DFT results

rev-vdW-DF2 predicts that BiGa2Br (P-6m2) has a cell length a of 3.786 Å, a unit cell dimension c of 20.11 Å, a crystallographic density D_x of 5.696 g/cm3 and an average nearest-neighbor distance of 2.716 Å.